Simulation summary

optB88-vdW predicts that PbSnGe2Se4 (space group Pm) (remark: doubtful: it includes the strain energy of another functional's geometry) has a mixing enthalpy with respect to P21/m SnGeSe2 and P21/m PbGeSe2 of 8.630 meV atom⁻¹.